First-principles data

With ωB97M-V//ωB97X-D3(BJ), we obtain for the gas-phase ion-pair formation e⁻ + IrF3(NH2) → IrF2(NH2)⁺ + F⁻ + e⁻ (remark: not checked against measurements) a thermochemical threshold energy at 0 K of 9.27 eV.
Calculations on the reaction Ti(CH3CH(CH3)O)2(NH)* → Ti(CH3CH(CH3)O)(NH)* + CH3CH(CH3)O* on N/Ti-terminated TiN(100) with RPBE//rev-vdW-DF2 yield an activation barrier from the adsorbed reactant of 1.72 eV.
Calculations on gaseous ZnMe(CH2SiMe3) (name: methyl(trimethylsilylmethyl)zinc) with B2GP-PLYP-D3(BJ)//ωB97X-D3(BJ) (remark: not checked against measurements) yield an adiabatic ionization energy of 8.38 eV.
Calculations on the reaction Si-C + NH3 → Si-NH2 + H-C of one molecule with one Si-C bond in amorphous SiCN:H with a hydrogen content of 21 at.% (simulation cell Si46N32C26H28) (at one 1.92 Å bond picked for a low transition state, with the attacked Si bonded to 1 H, 1 N and 2 C, and the leaving C to 1 H and 3 Si at angles of 97°, 112° and 133° to the bond) with rev-vdW-DF2 on r2SCAN+rVV10 geometries (remark: not checked against measurements; the glass is a bond-switching model; this glass's gap and easiest reactions may be those of defects) yield an energy of the molecule beside the bond before it reacts (relative to the free gas and the empty glass) of -0.42 eV.
Calculations on antisite disorder in Ni5Al3 [Cmmm] (long-range order parameter 0.00, where 1 is ordered and 0 random) with DFT (PBEsol) (remark: a cell changed shape, which a film might not allow) yield a typical distance from Al to the nearest Al of 2.59 Å, a typical distance from Al to the nearest Ni of 2.40 Å and a typical distance from Ni to the nearest Ni of 2.47 Å.
Calculations on an O atom (bonded to 4 In at 2.14 to 2.45 Å) in amorphous In-Ga mixed oxide with a molar In-to-Ga ratio of 2:1 (defect-free, quenched sample 1) with r2SCAN with semicore states (remark: such values missed their lab check; a learned potential made the glass) yield a quadrupole coupling C_Q of ¹⁷O of -2.19 MHz.
Calculations on TiF(a) → Ti(a) + F(a) on the Si-terminated (111) face of the C54 polymorph of TiSi2 with rev-vdW-DF2 yield a Ti-F distance in the transition state (breaking bond) of 2.64 Å, a magnitude of the transition state's imaginary frequency (rigid slab) of 104 cm-1, a net Bader charge on the adsorbate in the transition state of 0.14 e and a zero-point correction to the forward barrier of -0.01 eV.
With ωB97M-V//r2SCAN+rVV10, we obtain for the reaction Al* + SiCl4(g) → [1 Si in Al's place, with 1 Cl adsorbed]* + AlCl3(g) at a top Al atom (originally bonded to 3 O) on Al2O3(0001) (α phase, bare surface) (1.37 nm² cell) (remark: not checked against measurements) a reaction energy of the conversion of -1.83 eV.
With r2SCAN meta-GGA, we obtain for a Zn atom (bonded to 4 O; 3.82 Å from the defect) at an O vacancy holding two H (charge +2; as one H on metal and a hydroxyl; the missing O was bonded to 3 In and 1 Ga; nearest metals Ga at 1.9 Å, In at 2.3 Å, In at 2.4 Å, In at 2.6 Å and In at 3.5 Å) in reduced-density amorphous InGaZnO4 (ρ = 5.53 g cm⁻³) (remark: not checked against measurements; a learned potential made the glass; includes a lasting rearrangement of the glass; without the cell's charged background, about 0.2 eV higher per unit of positive charge; with the core hole its sign may differ) an initial-state Zn 1s binding-energy shift (relative to its element's mean in the defect-free film) of 0.68 eV and an initial-state Zn 1s binding-energy shift (relative to the same atom without the defect) of 0.14 eV.
Calculations on a Zn atom (bonded to 4 O; 3.40 Å from the defect) at an O vacancy holding one H (charge +1; as H on metal; the missing O was bonded to 1 Ga and 3 Zn; nearest metals Zn at 1.5 Å, Zn at 2.1 Å, Zn at 2.1 Å, Ga at 2.4 Å and Zn at 3.4 Å) in amorphous Ga-Zn oxide (Ga:Zn = 1:5) with r2SCAN meta-GGA (remark: such values missed their lab check; a learned potential made the glass) yield a quadrupole coupling C_Q of ⁶⁷Zn of 25.1 MHz and a field-gradient asymmetry η of 0.77.
With HSE06 hybrid DFT, we obtain for the nitrogen-hydrogen pair (N(P)–H(i)) in zincblende gallium phosphide [F-43m, #216] (in its lowest form at each charge) (remark: not checked against measurements) a lowest principal value of the elastic dipole (positive if it expands the crystal) (charge 0) of -8.4 eV, a middle principal value of the elastic dipole (positive if it expands the crystal) (charge 0) of -8.4 eV and a highest principal value of the elastic dipole (positive if it expands the crystal) (charge 0) of 6.0 eV.
Calculations on the first intermediate in the aqueous cleavage of the Si-O bond of Si(OSi(OH)3)2F-OSi(OH)3 (a cluster model of SiO2) by HF2⁻ (3 further explicit waters, etchant at 1 mol/L, associative path; at this point: adduct) with ωB97M-V/SMD//B3LYP-D4 yield a Si-O Wiberg bond order (bond to the leaving group) of 0.53, an intrinsic atomic orbital charge on the central Si of 1.97 e and an intrinsic atomic orbital charge on the leaving O of -1.02 e.
Calculations on an O atom (bonded to 2 In and 1 Ga; 3.47 Å from the defect) at an O vacancy holding one H (charge -1; as H on metal; the missing O was bonded to 2 In and 1 Ga; nearest metals Ga at 1.5 Å, In at 1.7 Å, In at 2.3 Å, Ga at 3.8 Å and In at 3.9 Å) in amorphous 2:1:1 indium-gallium-zinc oxide with LAK on r2SCAN geometries (remark: such values missed their lab check; a learned potential made the glass; metals trap two of the electrons, and in HSE06 such forms are almost never as stable as charge +1) yield a quadrupole coupling C_Q of ¹⁷O of 4.96 MHz.
With PBEsol + Kubo-Greenwood, we obtain for Zr lattice sites left vacant at random in cubic zirconium nitride [Fm-3m, #225] (2.9 per 100 lattice sites, or 6% of the Zr sites, atoms at rest, averaged over directions) (remark: not checked against measurements) a residual resistivity of 17.7 μΩ cm and a residual resistivity per defect concentration of 6.1 μΩ cm per % of sites.
With HSE06-D3(BJ)//r2SCAN+rVV10, we obtain for the reaction GaH(g) → GaH* (adsorption of a growth species) on clean GaN(000-1) 2x2, Ga adatom model (1.05 nm² cell) (remark: not checked against measurements; a bond of the slab itself opens; includes a rearrangement of the surface) an adsorption energy (negative if bound) of -3.58 eV.
With transition-state theory on rev-vdW-DF2//r2SCAN+rVV10, we obtain for Mo(C6H6)2 adsorbed on a full inhibitor layer of bis(dimethylamino)dimethylsilane (bound by SiMe2(NMe2)2 → SiC6H17N2* + ½ H2; 2.0 per nm²), less one molecule per cell, on bare (110) face of molybdenum (1.54 nm² cell, gas at 10 Pa) (remark: not checked against measurements; a structure isn't fully relaxed; its electronic state is in doubt; the inhibitors move aside, over an unknown barrier; with estimated vibrations) a log10 of the equilibrium fractional coverage by the intact molecule, ignoring reactions (250 °C) of 0.0.
Calculations on a surface Cu atom (bonded to 9 Cu, and to P of the adsorbate; 0.1 Å above the adsorbate-free surface's top heavy atom) beside reacted PCl3 (split into P (on Cu) and 3 × Cl (on Cu)) on adsorbate-free Cu (111) facet (coverage 1.14 per nm²) with r2SCAN+rVV10 (remark: other products may be lower) yield a shortest bond length Cu-Cu of 2.51 Å, a longest bond length Cu-Cu of 2.59 Å and a bond length Cu-P (to the adsorbate) of 2.34 Å.
Calculations on Ir_i in a-SiN:H ([H] = 20 at.%) (charge +2, mean over cells' lowest sites) with r2SCAN meta-GGA (remark: the glass is a bond-switching model; charge or spin leaves the guest in some cells) yield a Bader charge of Ir of -0.07 e and a net spin moment of 1 μB.
Calculations on indium incorporated on the boron sublattice in zincblende boron phosphide [F-43m, #216] (neutral) with HSE06 hybrid DFT (remark: from a small supercell, whose images affect the defect strongly) yield an on-site force constant of In (in any direction) of 20.4 eV/Å².
Calculations on a polar o-phase (Pca21) Hf0.5Zr0.5O2 (101) film with 8 layers of metal ions and vacuum on both sides (polar axis c, Hf and Zr in alternate planes, with 3 × (O replaced by NH) on each face per 37 Å² cell) with HSE06 on r2SCAN+rVV10 geometries (remark: not checked against measurements; it may have no barrier to the lower form; sensitive to the arrangement of H; only metastable; the k-mesh can miss a band edge) yield an ionisation energy (polarization's positive face) of 3.59 eV, an ionisation energy (polarization's negative face) of 5.58 eV, an electron affinity (polarization's positive face) of 0.96 eV, an electron affinity (polarization's negative face) of 2.96 eV and a calculated band gap (counting any surface states) of 2.62 eV.
With DFT-LDA, we obtain for perovskite SrHfO3 with 2 Sc for Hf and 1 O vacancy in 8 formula units (lowest arrangement found, stress-free, space group Pm, pseudocubic axes a ≤ b ≤ c) (remark: the same calculation in r2SCAN+rVV10 missed its lab check) a soft-mode frequency along a of 126 cm-1, a soft-mode frequency along b of 140 cm-1, a soft-mode frequency along c of 244 cm-1, a soft-mode share of the ionic permittivity along a of 0.10, a soft-mode share of the ionic permittivity along b of 0.11 and a soft-mode share of the ionic permittivity along c of 0.16.
Calculations on the aqueous cleavage of the Si-N bond of Si(NHSiH3)3-NH2 (a cluster model of silicon nitride) by H2O2 (keeping its O-O bond) (3 further explicit waters, etchant at 1 mol/L, associative path) with ωB97M-V/SMD//B3LYP-D4 (remark: this method missed its lab check) yield a Gibbs energy of the reactant complex relative to the separated reactants (25 °C) of 24.8 kJ/mol, a Gibbs energy of the first transition state relative to the separated reactants (Si-O forms, 25 °C) of 54.1 kJ/mol, a Gibbs energy of the intermediate relative to the separated reactants (adduct, 25 °C) of 13.8 kJ/mol, a Gibbs energy of the second transition state relative to the separated reactants (Si-N breaks, 25 °C) of 16.8 kJ/mol and a Gibbs energy of the product complex relative to the separated reactants (25 °C) of -20.5 kJ/mol.
With LAK + Boltzmann transport with a constant mean free path, we obtain for orthorhombic RhGa3 [Cmcm, #63] (r2SCAN structure, axes a < c < b) (remark: the same calculation in r2SCAN missed its lab check) an ordinary weak-field Hall coefficient at 295 K (negative if electron-like) (field along a) of 3.20 ×10⁻¹⁰ m³/C, an ordinary weak-field Hall coefficient at 295 K (negative if electron-like) (field along b) of 1.66 ×10⁻¹⁰ m³/C, an ordinary weak-field Hall coefficient at 295 K (negative if electron-like) (field along c) of 0.879 ×10⁻¹⁰ m³/C and an ordinary weak-field Hall coefficient at 295 K (negative if electron-like) (averaged over directions) of 1.91 ×10⁻¹⁰ m³/C.
With DFT-LDA, we obtain for rutile-type TiO2 with 1 Al on the Ti sublattice and 1 F on the O sublattice per 8-formula-unit cell (lowest arrangement found, (001) film at 0% biaxial strain, space group Cm, the ideal rutile cell's axes a ≤ b, single domain at 0 K and fixed strain) (remark: the same calculation in r2SCAN+rVV10 missed its lab check; undoped rutile TiO2 comes out much too soft) a lowest principal static permittivity of 69.2, a middle principal static permittivity of 93.9 and a highest principal static permittivity of 121.
Calculations on H2O2-mediated Y–O bond scission in the Y2O3 model cluster YCl2(H2O)-OY(OH)2(H2O) in water without cleavage of the etchant's O–O bond (3 further explicit waters, etchant at 1 mol/L, a path on which the metal first binds the new group) with ωB97M-V/SMD//B3LYP-D4 (remark: this method missed its lab check; the metal has fewer neighbors than in many solids, so may react far more easily than its film; the metal may hold too few waters; ωB97M-V's barriers on metals are below measured ones; forms with a further bridge, which can be much lower, were left out) yield a Gibbs energy barrier at 25 °C (largest rise from the reactants or any minimum reached first) of 42.7 kJ/mol and a log10 of the Eyring rate per bond in s⁻¹ (25 °C, 1 mol/L of etchant) of 5.3.
With HISS, we obtain for Fe_Ga with added H near the a-Al2O3/a-InGaZnO4 interface (2.3 Å into the amorphous InGaZnO4 from interface 1) (remark: one site in one model; shallow levels aren't counted) a stable charge with the Fermi level at the VBM of amorphous InGaZnO4 of 2 e and a stable charge with the Fermi level at the CBM of amorphous InGaZnO4 of 0.00 e.
With LC-ωPBE-D3(BJ)/SMD//B3LYP-D4, we obtain for the aqueous reaction Si(OH)3-NHSiF3 + OH⁻ (Si–N scission, SiN_x cluster model) (3 further explicit waters, etchant at 1 mol/L, associative path) (remark: this method missed its lab check) a Gibbs energy of the reactant complex relative to the separated reactants (25 °C) of -17.7 kJ/mol, a Gibbs energy of the first transition state relative to the separated reactants (Si-O forms and H transfer, 25 °C) of 43.8 kJ/mol, a Gibbs energy of the first intermediate relative to the separated reactants (adduct, 25 °C) of 11.9 kJ/mol, a Gibbs energy of the second transition state relative to the separated reactants (H transfer, 25 °C) of 60.3 kJ/mol, a Gibbs energy of the second intermediate relative to the separated reactants (adduct, 25 °C) of 61.0 kJ/mol and a Gibbs energy of the third transition state relative to the separated reactants (Si-N breaks, 25 °C) of 66.2 kJ/mol.
Calculations on polar o-Hf0.5Zr0.5O2 with 6.25% of the cations replaced by Gd and 1.56% of the O sites left vacant as compensation ((001) film at +2% biaxial strain, one quasi-random Hf15Zr15Gd2O63 cell, single domain, axis 1 the long one and 3 along the polarization as counted from fluorite) with r2SCAN+rVV10 yield a clamped-ion piezoelectric constant e33 of 0.55 C/m², an internal-strain part of the piezoelectric constant e33 of -2.62 C/m² and a clamped-ion elastic constant C33 of 408 GPa.
Calculations on aniline adsorbed on Ir(111), with a quarter layer of O in fcc hollows (2×2) (coverage 0.98 per nm², intact) with vdW-DF2 (remark: a bond of the surface opens) yield a shortest bond from adsorbate C to surface O of 1.42 Å.
With rev-vdW-DF2//r2SCAN+rVV10, we obtain for the reaction SiH4(g) → SiH3* + H* (dissociative adsorption) at the two atoms of one dimer (bare Si and bare Si) on clean Si(001)-2×1 with a single Ga atom immediately beneath the site (2.36 nm² cell) (remark: r2SCAN+rVV10 missed its lab check on barriers) an activation barrier (from the adsorbed state) of 0.35 eV, a transition-state energy (relative to the separated reactants) of -0.01 eV and a reverse barrier of 1.99 eV.
With rev-vdW-DF2, we obtain for CF3CO adsorbed on Rh(111) already carrying 4.0 CO adsorbates per square nanometre (1.01 nm² cell) a shortest bond from adsorbate O to surface Rh of 2.06 Å, a shortest bond from adsorbate C to surface Rh of 2.08 Å, a O-C bond length within the adsorbate of 1.30 Å, a C-C bond length within the adsorbate of 1.55 Å and a longest C-F bond length within the adsorbate of 1.37 Å.
With transition-state theory on r2SCAN+rVV10, we obtain for the reaction Si-N + HF → Si-F + H-N of one molecule with one Si-N bond in amorphous SiCN:H with a hydrogen content of 39 at.% (simulation cell Si36N22C28H54) (at one 1.72 Å bond picked as typical, with the attacked Si bonded to 3 N and 1 C, and the leaving N to 1 H and 2 Si at angles of 118° and 128° to the bond) (remark: not checked against measurements; the glass is a bond-switching model; other bonds change too; the highest of 3 saddles; rough, as the saddle's unstable mode wasn't resolved; a higher saddle may lie on the way; no tunnelling or back reaction) a log10 of the prefactor in s⁻¹ (including the zero-point term, 900 °C) of 10.7.